First-principles data

r2SCAN run on NiCoRu (space group P3m1) finished: density of electronic states g(E) within roughly 0.2 eV on either side of the Fermi level = 0.954 states/eV per atom, spin polarisation of the electronic states near the Fermi level = -42.67 %, Voigt–Reuss–Hill shear modulus = 114.5 GPa, Young's modulus (Voigt–Reuss–Hill average) = 296.9 GPa, C11 = 420.6 GPa, C12 = 180.8 GPa
PBEsol run on FeCoCaGe2 (space group I-4m2), cell parameters taken from CaIrFeGe2 finished: net spin moment = 0.09 μB/atom
r2SCAN run on Nb3V3Ge2Si (space group P-62m) finished: crystallographic density Dx = 7.296 g/cm³, mean nearest-neighbor separation = 2.550 Å, cell parameter a = 6.782 Å, unit cell dimension c = 3.456 Å, average V-site bond length (12 nearest neighbors) = 2.797 Å
BEEF-vdW run on CaInLaTe3 (space group Cmcm) finished: electron effective mass m* = 0.40 m_e